DFT results

When SnPb<sub>3</sub>SeTe<sub>3</sub> (space group R3m) is calculated with r²SCAN, the lattice parameter a is 4.528 Å, the c-axis lattice parameter is 44.37 Å, the ρ is 7.601 g cm⁻³ and the mean nearest-neighbour distance is 3.174 Å.
We ran PBEsol on BaAgSi (space group P6<sub>3</sub>/mmc) and found that its in-plane ρλ product is 10.91 10⁻¹⁶ Ω m², its bulk resistivity × MFP, c direction is 41.78 10⁻¹⁶ Ω m², its Poisson's ratio (Voigt–Reuss–Hill average) is 0.321, its v<sub>L</sub> (polycrystal) is 3.774 km/s, its v<sub>t</sub> (polycrystal) is 1.938 km/s and its Debye temperature from elastic constants is 215.7 K.